DFT results

harmonic transition-state theory on RPBE//rev-vdW-DF2 predicts that the reaction Mo(N(CH3)2)4* → Mo(N(CH3)2)3* + N(CH3)2* on Mo(110) precovered with 9.1 NH per nm² (1.75 nm² cell) (remark: the layer rearranges into a higher form than its reference, and a lower one may exist; the barrier may be too high, as the path starts above the reactants' lowest state; may be too fast, as any rise to the separated fragments isn't counted; the reactant is unbound in this method, so this means little) has a log10 of the forward rate constant in s⁻¹ (200 °C) of 3.5, a log10 of the forward rate constant in s⁻¹ (300 °C) of 5.0 and a log10 of the forward rate constant in s⁻¹ (400 °C) of 6.1. harmonic transition-state theory on RPBE//rev-vdW-DF2 predicts that CH$_3$C(C)CCCH$_3$* dissociation to 2 CH$_3$CC* on Ru(10$\bar{1}$1) has a log10 of the forward rate constant in s⁻¹ (200 °C) of 5.0, a log10 of the forward rate constant in s⁻¹ (300 °C) of 6.5, a log10 of the forward rate constant in s⁻¹ (400 °C) of 7.6 and a log10 of the backward rate constant in s⁻¹ (300 °C, per site at unit coverages) of 1.2. harmonic transition-state theory on rev-vdW-DF2 gives CHNH$_2$(ads) → CHNH(ads) + H(ads) on HfSi(210) (Si termination, b < c < a setting) (remark: this method missed its lab check on barriers) a log10 of the forward rate constant in s⁻¹ (200 °C) of 0.5, a log10 of the forward rate constant in s⁻¹ (300 °C) of 2.7, a log10 of the forward rate constant in s⁻¹ (400 °C) of 4.3 and a log10 of the backward rate constant in s⁻¹ (300 °C, per site at unit coverages) of 3.5. harmonic transition-state theory on rev-vdW-DF2 gives the reaction CHCHCHCCHC* + O* → CCHCHCCHC* + OH* on the Rh(111) surface (remark: this method missed its lab check on barriers) a log10 of the forward rate constant in s⁻¹ (200 °C, per site at unit coverages) of 0.1, a log10 of the forward rate constant in s⁻¹ (300 °C, per site at unit coverages) of 2.4, a log10 of the forward rate constant in s⁻¹ (400 °C, per site at unit coverages) of 4.0 and a log10 of the backward rate constant in s⁻¹ (300 °C, per site at unit coverages) of 2.3. harmonic transition-state theory on optB88-vdW//rev-vdW-DF2 predicts that the reaction Si3H8* → SiH3SiH2* + SiH3* on Si-terminated C54-TiSi2(111) precovered with 8.8 Si per nm² (slab area 1.36 × 10⁻¹⁴ cm² per cell) (remark: the same calculation in rev-vdW-DF2 missed its lab check on clean surfaces' barriers) has a log10 of the forward rate constant in s⁻¹ (200 °C) of 2.0, a log10 of the forward rate constant in s⁻¹ (300 °C) of 3.8, a log10 of the forward rate constant in s⁻¹ (400 °C) of 5.0, a log10 of the backward rate constant in s⁻¹ (300 °C, per site at unit coverages) of -3.2 and a log10 of the reaction probability per collision from the gas (300 °C) of -7.7. harmonic transition-state theory on optB88-vdW//rev-vdW-DF2 predicts that the reaction Ti(CH3)* → Ti* + CH3* on Si-terminated TiSi(210) (axes b < c < a) (remark: the same calculation in rev-vdW-DF2 missed its lab check on barriers) has a log10 of the forward rate constant in s⁻¹ (200 °C) of 2.9, a log10 of the forward rate constant in s⁻¹ (300 °C) of 4.7, a log10 of the forward rate constant in s⁻¹ (400 °C) of 6.0 and a log10 of the backward rate constant in s⁻¹ (300 °C, per site at unit coverages) of 11.8. harmonic transition-state theory on r2SCAN+rVV10//rev-vdW-DF2 gives Al(CH$_3$CH(CH$_2$)CH$_3$)F$_2$* → AlF$_2$* + CH$_3$CH(CH$_2$)CH$_3$* on the Al-terminated Al$_3$Ti(110) surface (remark: the same calculation in rev-vdW-DF2 missed its lab check on barriers; an earlier saddle may be higher; no saddle was found on the path) a log10 of the forward rate constant in s⁻¹ (200 °C) of 7.1, a log10 of the forward rate constant in s⁻¹ (300 °C) of 8.3, a log10 of the forward rate constant in s⁻¹ (400 °C) of 9.2, a log10 of the backward rate constant in s⁻¹ (300 °C, per site at unit coverages) of 13.1 and a log10 of the reaction probability per collision from the gas (300 °C) of 0.0. harmonic transition-state theory on optB88-vdW//rev-vdW-DF2 gives Ir(211): cyclo[CCCH$_2$CH$_2$CH(O)CHCH$_2$CH$_2$]* → cyclo[CCCH$_2$CH$_2$CCH(O)CH$_2$CH$_2$]* + H* (remark: the same calculation in rev-vdW-DF2 missed its lab check on barriers) a log10 of the forward rate constant in s⁻¹ (200 °C) of 4.1, a log10 of the forward rate constant in s⁻¹ (300 °C) of 5.7, a log10 of the forward rate constant in s⁻¹ (400 °C) of 6.8 and a log10 of the backward rate constant in s⁻¹ (300 °C, per site at unit coverages) of 5.1. harmonic transition-state theory on r2SCAN+rVV10//rev-vdW-DF2 gives the surface reaction Si$_3$H$_8$* + Br* → SiH$_3$SiH$_2$SiH$_2$* + HBr* on the Si-terminated NbSi$_2$(10$\bar{1}$2) surface (remark: the same calculation in rev-vdW-DF2 missed its lab check on barriers; only an estimate, as no saddle converged) a log10 of the forward rate constant in s⁻¹ (200 °C, per site at unit coverages) of -3.6, a log10 of the forward rate constant in s⁻¹ (300 °C, per site at unit coverages) of -0.5, a log10 of the forward rate constant in s⁻¹ (400 °C, per site at unit coverages) of 1.7 and a log10 of the backward rate constant in s⁻¹ (300 °C, per site at unit coverages) of 7.9. harmonic transition-state theory on RPBE//rev-vdW-DF2 gives the reaction NH* → H* + N* on N-terminated ε-TaN(10-11) a log10 of the forward rate constant in s⁻¹ (200 °C) of -2.9, a log10 of the forward rate constant in s⁻¹ (300 °C) of -0.2, a log10 of the forward rate constant in s⁻¹ (400 °C) of 1.8 and a log10 of the backward rate constant in s⁻¹ (300 °C, per site at unit coverages) of -1.0. harmonic transition-state theory on optB88-vdW//rev-vdW-DF2 predicts that the reaction P2* → 2 P* on Ni/Si-terminated NiSi(111) (remark: the same calculation in rev-vdW-DF2 missed its lab check on barriers) has a log10 of the forward rate constant in s⁻¹ (200 °C) of 8.1, a log10 of the forward rate constant in s⁻¹ (300 °C) of 8.9, a log10 of the forward rate constant in s⁻¹ (400 °C) of 9.4 and a log10 of the backward rate constant in s⁻¹ (300 °C, per site at unit coverages) of 3.4. harmonic transition-state theory on r2SCAN+rVV10//rev-vdW-DF2 predicts that Ti(HCl)(NH)Cl$_3$* → Ti(NH)Cl$_3$* + HCl* on N/Ti-terminated TiN(100) (remark: the same calculation in rev-vdW-DF2 missed its lab check on barriers; freeing the products takes more than this barrier; only an estimate, as no saddle converged; a reactant or product has no intact minimum) has a log10 of the forward rate constant in s⁻¹ (200 °C) of 10.2, a log10 of the forward rate constant in s⁻¹ (300 °C) of 10.6 and a log10 of the forward rate constant in s⁻¹ (400 °C) of 10.9. harmonic transition-state theory on RPBE//rev-vdW-DF2 predicts that the surface step SiF$_2$I(ads) → SiF$_2$(ads) + I(ads) on CsCl-structured RuSi(110) with mixed Ru/Si termination has a log10 of the forward rate constant in s⁻¹ (200 °C) of 9.8, a log10 of the forward rate constant in s⁻¹ (300 °C) of 10.3, a log10 of the forward rate constant in s⁻¹ (400 °C) of 10.7 and a log10 of the backward rate constant in s⁻¹ (300 °C, per site at unit coverages) of 9.6. harmonic transition-state theory on optB88-vdW//rev-vdW-DF2 predicts that WOBr(ads) → WO(ads) + Br(ads) on the W(110) surface (remark: the same calculation in rev-vdW-DF2 missed its lab check on barriers) has a log10 of the forward rate constant in s⁻¹ (200 °C) of 6.6, a log10 of the forward rate constant in s⁻¹ (300 °C) of 7.6, a log10 of the forward rate constant in s⁻¹ (400 °C) of 8.3 and a log10 of the backward rate constant in s⁻¹ (300 °C, per site at unit coverages) of 12.2. harmonic transition-state theory on r2SCAN+rVV10//rev-vdW-DF2 predicts that CH$_3$C(C)NH$_2$(ads) → CH$_2$C(C)NH$_2$(ads) + H(ads) on the Co(0001) surface (remark: the same calculation in rev-vdW-DF2 missed its lab check on barriers; the program warned about an electronic state) has a log10 of the forward rate constant in s⁻¹ (200 °C) of 3.9, a log10 of the forward rate constant in s⁻¹ (300 °C) of 5.5, a log10 of the forward rate constant in s⁻¹ (400 °C) of 6.6 and a log10 of the backward rate constant in s⁻¹ (300 °C, per site at unit coverages) of 3.6. harmonic transition-state theory on rev-vdW-DF2 gives CoF$_2$* → CoF* + F* on Co/Si-terminated CoSi(100) (remark: this method missed its lab check on barriers; no saddle, as the path falls straight to the products) a log10 of the forward rate constant in s⁻¹ (200 °C) of 12.6, a log10 of the forward rate constant in s⁻¹ (300 °C) of 12.6, a log10 of the forward rate constant in s⁻¹ (400 °C) of 12.6 and a log10 of the backward rate constant in s⁻¹ (300 °C, per site at unit coverages) of 7.9. harmonic transition-state theory on optB88-vdW//rev-vdW-DF2 gives Cu(111): cyclo[CH$_2$CH$_2$CH$_2$CHCH]* → cyclo[CH$_2$CH$_2$CHCHCH]* + H* (remark: the same calculation in rev-vdW-DF2 missed its lab check on barriers) a log10 of the forward rate constant in s⁻¹ (200 °C) of 1.0, a log10 of the forward rate constant in s⁻¹ (300 °C) of 3.1, a log10 of the forward rate constant in s⁻¹ (400 °C) of 4.6, a log10 of the backward rate constant in s⁻¹ (300 °C, per site at unit coverages) of 8.8 and a log10 of the reaction probability per collision from the gas (300 °C) of -8.0. harmonic transition-state theory on rev-vdW-DF2 predicts that CHOH* → HCO* + H* on the Al-terminated Al$_3$Ta(110) surface (remark: this method missed its lab check on barriers) has a log10 of the forward rate constant in s⁻¹ (200 °C) of 5.0, a log10 of the forward rate constant in s⁻¹ (300 °C) of 6.5 and a log10 of the forward rate constant in s⁻¹ (400 °C) of 7.5. harmonic transition-state theory on optB88-vdW//rev-vdW-DF2 predicts that Cl atom transfer from adsorbed MoOCl to the Si-terminated (112) surface of tetragonal MoSi$_2$, leaving MoO* (remark: the same calculation in rev-vdW-DF2 missed its lab check on barriers) has a log10 of the forward rate constant in s⁻¹ (200 °C) of 4.7, a log10 of the forward rate constant in s⁻¹ (300 °C) of 6.1, a log10 of the forward rate constant in s⁻¹ (400 °C) of 7.1 and a log10 of the backward rate constant in s⁻¹ (300 °C, per site at unit coverages) of 7.5. harmonic transition-state theory on r2SCAN+rVV10//rev-vdW-DF2 gives the reaction AlCpCl2* → AlCpCl* + Cl* on Al-terminated θ-CuAl2(001) (remark: the same calculation in rev-vdW-DF2 missed its lab check on barriers; the saddle has no imaginary mode on a rigid slab) a log10 of the forward rate constant in s⁻¹ (200 °C) of 8.0, a log10 of the forward rate constant in s⁻¹ (300 °C) of 8.4, a log10 of the forward rate constant in s⁻¹ (400 °C) of 8.7, a log10 of the backward rate constant in s⁻¹ (300 °C, per site at unit coverages) of 8.9 and a log10 of the reaction probability per collision from the gas (300 °C) of 0.0. harmonic transition-state theory on RPBE//rev-vdW-DF2 gives O loss from adsorbed MoO(NH)Cl$_2$ to give Mo(NH)Cl$_2$* and O* on β-Mo$_2$N(001) with Mo/N termination (remark: the program warned about an electronic state) a log10 of the forward rate constant in s⁻¹ (200 °C) of -3.2, a log10 of the forward rate constant in s⁻¹ (300 °C) of -0.2, a log10 of the forward rate constant in s⁻¹ (400 °C) of 1.9 and a log10 of the backward rate constant in s⁻¹ (300 °C, per site at unit coverages) of 8.0.